Computed values

triclinic MgMo9Zn7Al18Ge [P1], (100)-oriented surface by r²SCAN → hydrogen adsorption energy calculated with the r²SCAN functional -0.77 eV, nitrogen adsorption energy calculated with the r²SCAN functional -1.70 eV, r2SCAN-calculated ΔΔE_ads(H − N) 0.93 eV
orthorhombic ZrBr3 [Fddd], (111)-oriented surface by r²SCAN → hydrogen adsorption energy calculated with the r²SCAN functional -0.17 eV
Ti17Ta3PtAu11C16 [P-3m1], (0001) surface, slab: large by r²SCAN → hydrogen adsorption energy calculated with the r²SCAN functional -0.55 eV, E_ads of OH (r2SCAN) 0.39 eV, atomic hydrogen adsorption energy minus OH adsorption energy from the r²SCAN meta-GGA -0.93 eV
orthorhombic MnAl2B [Cmcm], (010)-oriented surface, slab: large by r²SCAN → hydrogen adsorption energy calculated with the r²SCAN functional -0.06 eV, nitrogen adsorption energy calculated with the r²SCAN functional -1.79 eV, r2SCAN-calculated ΔΔE_ads(H − N) 1.73 eV
rhombohedral ZrTaC2 [R-3m], (10-14)-oriented surface, slab: large by r²SCAN → hydrogen adsorption energy calculated with the r²SCAN functional -0.02 eV, sulfur adsorption energy calculated with the r²SCAN functional -1.11 eV, r2SCAN-calculated ΔΔE_ads(H − S) 1.09 eV
orthorhombic Hf3Ge2As4 [Pnma], (101)-oriented surface by r²SCAN → hydrogen adsorption energy calculated with the r²SCAN functional -0.78 eV
orthorhombic ZrZnSi [Pnma], (210)-oriented surface, slab: large by r²SCAN → hydrogen adsorption energy calculated with the r²SCAN functional -0.30 eV
monoclinic CuZr2N2Se2 [P2/m], (001)-oriented surface, slab: large by r²SCAN → hydrogen adsorption energy calculated with the r²SCAN functional 0.03 eV
triclinic Ni2Pt3 [P-1], (001)-oriented surface, slab: large by r²SCAN → hydrogen adsorption energy calculated with the r²SCAN functional -0.36 eV, sulfur adsorption energy calculated with the r²SCAN functional -1.02 eV, r2SCAN-calculated ΔΔE_ads(H − S) 0.67 eV
keithconnite (Pd20Te7) by r²SCAN (remark: −0.19 eV on another face) → hydrogen adsorption energy calculated with the r²SCAN functional -0.59 eV
orthorhombic Ti2CuZnGe2 [Pmn21], (120)-oriented surface, slab: large by r²SCAN → hydrogen adsorption energy calculated with the r²SCAN functional -0.32 eV
trigonal Ni8O7 [P-3m1], (01-15)-oriented surface, slab: large by r²SCAN → hydrogen adsorption energy calculated with the r²SCAN functional -0.42 eV, sulfur adsorption energy calculated with the r²SCAN functional -1.37 eV, r2SCAN-calculated ΔΔE_ads(H − S) 0.95 eV
monoclinic Zr8C5O4 [C2/m], (20-1)-oriented surface by r²SCAN → hydrogen adsorption energy calculated with the r²SCAN functional 0.09 eV
monoclinic Ta8Mo4AsS23 [Cm], (001)-oriented surface, slab: large by r²SCAN → hydrogen adsorption energy calculated with the r²SCAN functional -0.62 eV
rhombohedral Ni2GaSi3 [R-3m], (0001)-oriented surface, slab: large by r²SCAN → hydrogen adsorption energy calculated with the r²SCAN functional -0.13 eV, E_ads of CO (r2SCAN) -0.56 eV, atomic hydrogen adsorption energy minus CO adsorption energy from the r²SCAN meta-GGA 0.44 eV
tetragonal Ta3Au [P4/nmm], (001)-oriented surface, slab: large by r²SCAN → hydrogen adsorption energy calculated with the r²SCAN functional -0.08 eV
orthorhombic RuB2, (110)-oriented surface by r²SCAN → hydrogen adsorption energy calculated with the r²SCAN functional -0.58 eV, sulfur adsorption energy calculated with the r²SCAN functional -1.97 eV, r2SCAN-calculated ΔΔE_ads(H − S) 1.40 eV
orthorhombic Mg2Pd5Te [Pbam], (010)-oriented surface by r²SCAN → hydrogen adsorption energy calculated with the r²SCAN functional -0.66 eV, sulfur adsorption energy calculated with the r²SCAN functional -1.74 eV, r2SCAN-calculated ΔΔE_ads(H − S) 1.07 eV
trigonal Ni2AlSi2 [P-3m1], (0001)-oriented surface, slab: large by r²SCAN → hydrogen adsorption energy calculated with the r²SCAN functional -0.69 eV, E_ads of CH3 (r2SCAN) -0.48 eV, atomic hydrogen adsorption energy minus CH3 adsorption energy from the r²SCAN meta-GGA -0.21 eV
orthorhombic Mg2Cu [Fddd], slab: large by r²SCAN → hydrogen adsorption energy calculated with the r²SCAN functional -0.35 eV, nitrogen adsorption energy calculated with the r²SCAN functional -0.45 eV, r2SCAN-calculated ΔΔE_ads(H − N) 0.09 eV
Ti6MnCu4Cd2 [I4/mmm], (001) surface by r²SCAN → hydrogen adsorption energy calculated with the r²SCAN functional 0.30 eV
IrPtGe2 [P21/m], (011) surface, slab: large by r²SCAN → hydrogen adsorption energy calculated with the r²SCAN functional -0.40 eV, sulfur adsorption energy calculated with the r²SCAN functional -0.75 eV, r2SCAN-calculated ΔΔE_ads(H − S) 0.35 eV
trigonal Pd2W2Mo3N3 [P3m1], (0001)-oriented surface, slab: large by r²SCAN → hydrogen adsorption energy calculated with the r²SCAN functional -0.46 eV, sulfur adsorption energy calculated with the r²SCAN functional -1.71 eV, r2SCAN-calculated ΔΔE_ads(H − S) 1.24 eV
tetragonal Ta5WCrC5 [P4/nmm], (001)-oriented surface by r²SCAN → hydrogen adsorption energy calculated with the r²SCAN functional -0.13 eV, sulfur adsorption energy calculated with the r²SCAN functional -0.81 eV, r2SCAN-calculated ΔΔE_ads(H − S) 0.68 eV
monoclinic CuZr8N8S5 [P2/m], (001)-oriented surface, slab: large by r²SCAN → hydrogen adsorption energy calculated with the r²SCAN functional -0.39 eV, E_ads of OH (r2SCAN) 0.65 eV, atomic hydrogen adsorption energy minus OH adsorption energy from the r²SCAN meta-GGA -1.04 eV
tetragonal Pt4Cu2ZnAl [P4/mmm], (112)-oriented surface by r²SCAN → hydrogen adsorption energy calculated with the r²SCAN functional -0.70 eV, E_ads of OH (r2SCAN) -0.48 eV, atomic hydrogen adsorption energy minus OH adsorption energy from the r²SCAN meta-GGA -0.23 eV
inverse Heusler Fe2CoGe, (110)-oriented surface, slab: large by r²SCAN → hydrogen adsorption energy calculated with the r²SCAN functional -0.79 eV, sulfur adsorption energy calculated with the r²SCAN functional -2.40 eV, r2SCAN-calculated ΔΔE_ads(H − S) 1.61 eV
Cu3Au-type Pd3Pb, (111)-oriented surface, slab: large by r²SCAN → hydrogen adsorption energy calculated with the r²SCAN functional -0.76 eV, sulfur adsorption energy calculated with the r²SCAN functional -1.06 eV, r2SCAN-calculated ΔΔE_ads(H − S) 0.31 eV
rhombohedral Ni3Se8 [R-3], (10-10)-oriented surface, slab: large by r²SCAN → hydrogen adsorption energy calculated with the r²SCAN functional -0.12 eV, E_ads of OOH (r2SCAN) 4.23 eV, atomic hydrogen adsorption energy minus OOH adsorption energy from the r²SCAN meta-GGA -4.35 eV
orthorhombic Ru2NbO6 [Pmmn], (010)-oriented surface, slab: large by r²SCAN → hydrogen adsorption energy calculated with the r²SCAN functional 0.11 eV
Fe10Al6B [P-31m], (0001) surface by r²SCAN → hydrogen adsorption energy calculated with the r²SCAN functional -0.52 eV, nitrogen adsorption energy calculated with the r²SCAN functional -0.69 eV, r2SCAN-calculated ΔΔE_ads(H − N) 0.17 eV
triclinic Zn5Ga16Sn3SbAs23 [P1], (001)-oriented surface by r²SCAN → hydrogen adsorption energy calculated with the r²SCAN functional -0.76 eV